Simulation summary

Within HSE06, Cu_Ag in Ag1 Ca2 Ga3 Ge4 (P-4m2) (16.7% Cu substitution) (remark: doubtful: the cells may differ in a second way, such as a distortion that only some of them made, so their differences needn't come from the stated change) is found to have a density of states within about 0.4 eV of the Fermi level of 0.207 states/eV per atom.

Within r²SCAN+rVV10, Br6 Mn1 Rb1 V1 (P312) (remark: doubtful: the run may have ended in a false, metastable or unconverged electronic or spin state) is found to have a density of states within about 0.4 eV of the Fermi level of 0.449 states/eV per atom.

Within LDA, In_Ag in Ag2 Au1 Sn1 (P4/mmm) (substituted fraction x = 1/16) is found to have a density of states within about 0.4 eV of the Fermi level of 0.311 states/eV per atom.

Ba1 Mo1 O6 W1 (P312) was studied in r²SCAN+rVV10, where its density of states within about 0.4 eV of the Fermi level equals 0.267 states/eV per atom, its spin polarisation near the Fermi level equals 99.22 % and its largest spin moment on one atom equals 1.569 μB.

Within MS-PBEl, Ti6Pt7Al16 (Fm-3m) is found to have a density of states within about 0.4 eV of the Fermi level of 0.309 states/eV per atom.

La1 Ni4 Zn8 (C2/m) was studied in BEEF-vdW, where its density of states within about 0.4 eV of the Fermi level equals 0.583 states/eV per atom.

Within PBEsol, Sn_Ge in Ga1 Ge3 Te4 Y8 (R-3m) (substituted fraction x = 1/6) is found to have a density of states within about 0.4 eV of the Fermi level of 0.435 states/eV per atom.

Within MS1, Sn_In (site 1 of 4) in Al1 Ga1 In4 Sb6 (C2) (25% Sn substitution) is found to have a density of states within about 0.4 eV of the Fermi level of 0.411 states/eV per atom.

Within LDA, a neutral Ca vacancy in CaPdCd (Pnma) (24-atom cell) is found to have a density of states within about 0.4 eV of the Fermi level of 0.398 states/eV per atom.

Ag3 Ge1 Pd12 (P4/mmm) was studied in TM, where its density of states within about 0.4 eV of the Fermi level equals 0.909 states/eV per atom.

Cl_Br (4-fold site) in Br4 Fe1 Na2 (Cmmm) (substituted fraction x = 1/16) was studied in PBEsol, where its density of states within about 0.4 eV of the Fermi level equals 0.463 states/eV per atom, its spin polarisation near the Fermi level equals -99.99 %, its net spin moment of the cell equals 16 μB and its largest spin moment on one atom equals 3.515 μB.

Co1 Ge1 Ta1 (Pnma) was studied in LAK, where its density of states within about 0.4 eV of the Fermi level equals 0.423 states/eV per atom.

Within LDA, Zr3Hf2TiGeSi2 (Amm2) is found to have a density of states within about 0.4 eV of the Fermi level of 0.725 states/eV per atom.

Within LDA, W2MoGe3Si3 (Cm) is found to have a density of states within about 0.4 eV of the Fermi level of 0.195 states/eV per atom.

Within HSE06, S4 Sc8 Se3 (C2/m) is found to have a density of states within about 0.4 eV of the Fermi level of 0.400 states/eV per atom.

Within HSE06, Ba1 Ge1 Ni1 (Pnma) is found to have a density of states within about 0.4 eV of the Fermi level of 0.428 states/eV per atom.